Simulation summary

| Compound | Space group | System | Functional | Remark | Substitution energy E_sub [eV] |
|---|---|---|---|---|---|
| Pt5InSi | P4/mmm, no. 123 | carbon at the silicon position, 1 of 4 replaced | LDA | - | 5.01 |
| K2PtS2 | C2/m, no. 12 | gallium at the platinum position, 1 of 7 replaced | PBE | doubtful: it includes the strain energy of another functional's geometry | 1.09 |
| Ti5C2N3 | C2/m | P substituting for C, 1 in 6 | WC | doubtful: it includes the strain energy of another functional's geometry | 1.84 |
| B2 MgSc | Pm-3m | Cu substituting for Mg, 1 in 16 | PBEsol | - | -0.08 |